LuMo6S8 (R-3): calculated and measured properties

Superconducting temperature
- calculated, anisotropic Eliashberg theory in PBEsol: 1.9 K
- calculated, isotropic Eliashberg theory in PBEsol: 1.8 K
- experiment: 2.2 K (PbMo6S8 type)

Lattice constant a
- calculated, DFT (LDA): 8.889 Å
- experiment: 9.08 Å (rhombohedral, hexagonal axes)

Lattice constant c
- calculated, DFT (LDA): 11.13 Å
- experiment: 11.15 Å (rhombohedral, hexagonal axes)

Band gap
- calculated, PW91: 0.00 eV
- calculated, LAK: 0.00 eV
- calculated, DFT (r2SCAN): 0.00 eV
- calculated, DFT (LDA): 0.00 eV
- calculated, DFT-PBEsol: 0.00 eV
- calculated, vdW-DF2: 0.00 eV
- experiment: 0 eV (PbMo6S8 type, a metal, no gap)